First-principles data

rhombohedral GeSe (R-3m), +3.6% shear strain between [1-100] and [11-20] by LDA → energy relative to the unstrained cell 4.069 meV/atom, shear stress 1.586 GPa
cubic InNbF6 (Fm-3m) by N12 → volume 25 Å³ per atom